## Li5BiS4 in R-3m
HSE results
computed E$_{gap}$: 2.11 eV

## Sr2Cu3O4Cl2 in I4/mmm
HSE results
computed E$_{gap}$: 2.50 eV

## K$_{2}$VAsO$_{5}$ in Pma2, No. 28
HSE results
computed E$_{gap}$: 1.91 eV

## Cs4HgBi2 in P-3m1
r2SCAN+rVV10 results
computed E$_{gap}$: 1.15 eV

## KCuS in P4/nmm, No. 129
HSE results
computed E$_{gap}$: 1.81 eV

## InSbTe3 in R3m
HSE06+D3 results
computed E$_{gap}$: 0.07 eV

## CsMgPdF$_{5}$ in Cmcm, No. 63
r2SCAN+rVV10 results
computed E$_{gap}$: 2.06 eV

## ScMn$_{6}$GaSn$_{5}$ in P-6m2, No. 187
r²SCAN results
computed E$_{gap}$: 0.00 eV

## LuYTaVO$_{8}$ in I-4, No. 82
HSE results
computed E$_{gap}$: 4.48 eV

## SrV$_{2}$Sb$_{2}$ in I4/mmm, No. 139
r²SCAN results
computed E$_{gap}$: 0.00 eV

## aluminum oxyhydroxide (AlO(OH)) in Pmn2$_{1}$, No. 31
HSE results
computed E$_{gap}$: 7.87 eV

## Li$_{2}$Ca in Fm-3m, No. 225
r²SCAN results
computed E$_{gap}$: 0.00 eV

## NaMnSi2O6 in C2/c
HSE results
computed E$_{gap}$: 2.99 eV

## Mg2BC2N2(CN) in P3m1
r2SCAN+rVV10 results
computed E$_{gap}$: 0.12 eV

## Li$_{47}$N$_{11}$Te$_{7}$ in P1, No. 1
HSE results
computed E$_{gap}$: 3.18 eV

## Sr$_{3}$NiRu$_{2}$O$_{9}$ in P-3c1, No. 165
HSE results
computed E$_{gap}$: 2.47 eV

## Mg$_{4}$MoSiO$_{9}$ in P-4m2, No. 115
GGA-PBE results
computed E$_{gap}$: 3.47 eV

## GdCd3 in P63/mmc
r²SCAN results
computed E$_{gap}$: 0.00 eV

## PbSnMo2S6 in P1
r2SCAN+rVV10 results
computed E$_{gap}$: 0.40 eV

## RbAl(SeO4)2 in C2/m
DD-r2SCANH with spin-orbit coupling results
computed E$_{gap}$: 8.51 eV

## rhombohedral perovskite barium cerate
HSE results
computed E$_{gap}$: 4.13 eV
expt.: BaCeO3 (perovskite, Pnma): band gap = 3.2 eV

## NbSe$_{2}$Cl$_{2}$ in P-1, No. 2
HSE results
computed E$_{gap}$: 1.74 eV

## Th$_{4}$CN$_{3}$ in Pm-3m, No. 221
r²SCAN results
computed E$_{gap}$: 0.00 eV

## cesium lithium tungstate (CsLiWO$_{4}$) in F-43m, No. 216
GGA-PBE results
computed E$_{gap}$: 4.48 eV

## CaRuRh2Si2 in Imma
r²SCAN results
computed E$_{gap}$: 0.00 eV

## Rb$_{2}$NaGaAs$_{2}$ in Ibam, No. 72
HSE results
computed E$_{gap}$: 1.52 eV

## BaCa(CO3)2 in R3m
HSE results
computed E$_{gap}$: 5.97 eV

## ordered Gd$_{4}$Mg$_{0.5}$Zn$_{0.5}$ in P4/mmm, No. 123
GGA-PBE results
computed E$_{gap}$: 0.00 eV

## NaBiSI$_{2}$ in Cmcm, No. 63
HSE results
computed E$_{gap}$: 1.63 eV

## CsAl(CN2)2 in I-42d
HSE results
computed E$_{gap}$: 4.97 eV

## TbRhSb in P6$_{3}$mc, No. 186
r²SCAN results
remark: 4f levels left out
computed E$_{gap}$: 0.00 eV

## ordered Bi$_{2}$Te$_{1.25}$S$_{1.75}$ in R3m, No. 160
GGA-PBE results
computed E$_{gap}$: 0.37 eV